Simulation summary

triclinic Re4Al11 (P-1, #2) | DFT (r2SCAN) | CIELAB lightness L*: 74 | CIE 1976 a* coordinate: -2 | CIELAB b* (+ yellow, − blue): -1 | C* (CIELAB color): 2